First-principles data

an extra N atom in amorphous Ir45Ta55, in one cell, at the highest saddle of the easiest endless path, with nearby atoms Ta 1.93, Ir 1.97, Ta 2.16, Ta 2.22 Å away by r²SCAN (remark: a learned potential made the glass) -> lowest (imaginary) vibrational frequency of N in the frozen host, of three modes 229 cm⁻¹, median of the three nitrogen vibration frequencies in the frozen-host approximation 379 cm⁻¹, vibration frequency of the stiffest of the three nitrogen modes in a static host 838 cm⁻¹